Calculated properties

| Formula | Symmetry | Case | Method | Remark | Mean electron effective mass [electron masses] |
|---|---|---|---|---|---|
| BaSr3SeTe3 | Amm2 | +1% biaxial strain in the (010) plane | DFT-LDA | doubtful | 0.32 |
| triclinic AlPO₂Se₂ | P1 | - | r2SCAN+D3(BJ) | - | 0.88 |
| trigonal Zn₄CdMgO₆ | P3 | - | GGA-PBEsol | - | 0.16 |
| orthorhombic CH₂ClI | Pna2₁ | ε_biax = +0.5% in the (001) plane | r2SCAN+D3(BJ) | - | 1.40 |
| rhombohedral AlLuH₆ | R3̄m | at 8 GPa | optPBE-vdW | - | 0.29 |
| triclinic C₁₆H₁₁N₃ | P1̄ | at 2 GPa | HSE06+D3 | doubtful | 4.75 |
| rhombohedral InCrF₆ | R3̄ | - | GGA-PBEsol | - | 1.95 |
| KTaI6 | C2/m | - | MGGAC | doubtful | 1.03 |
| tetragonal AlInB₂N₄ | I4̄2m | - | v2-sregTM | - | 0.34 |
| triclinic C₇H₇NO₃Te | P1̄ | - | r2SCAN+rVV10 | - | 2.74 |
| trigonal Sn₂HfSSe₅ | P3m1 | - | HSE06+D3 | - | 0.40 |
| monoclinic KCN₅O₂ | Cc | - | GGA-PBEsol | doubtful | 5.52 |
| triclinic C₆Al₂Cl₁₀N₂Se₄ | P1̄ | - | r2SCAN+D3(BJ) | doubtful | 2.11 |
| triclinic VSrSbO₆ | P1̄ | 67% unlike-species pairs, P1̄ ordering | revTPSS | doubtful | 3.21 |
| rhombohedral Mg₅SSeTe₃ | R3m | under uniaxial strain of -1.2% in the [11̄00] direction | GGA-PBEsol | - | 0.20 |
| LiLuO2 | I41/amd | +1.5% biaxial strain in the (110) plane | GGA-PBEsol | - | 0.42 |
| monoclinic C₈H₁₀N₂ | P2₁/c | at 4 GPa | TASK | - | 1.58 |
| HfS2 | P-3m1 | on the lattice of HfSe2 | DFT-LDA | - | 0.72 |
| cubic perovskite SrSiO₃ | - | ε_biax = -1.5% in the (001) plane | TASK | - | 0.37 |
| trigonal GaBiSeO₆ | P312 | at the lattice parameters of BiGaTeO₆ | r2SCAN meta-GGA | doubtful | 0.48 |
| rhombohedral CuYS₂ | R3̄m | - | r2SCAN meta-GGA | - | 0.70 |
| Mg2CdSn3O6 | Cm | +4.5% shear strain between [100] and [010] | r2SCAN+D3(BJ) | - | 0.29 |
| tetragonal Ga₂S₃ | I4₁md | under uniaxial strain of +2% in the [001] direction | mTASK | - | 0.64 |
| orthorhombic GeS₂ | Ibam | - | r2SCAN meta-GGA | - | 0.62 |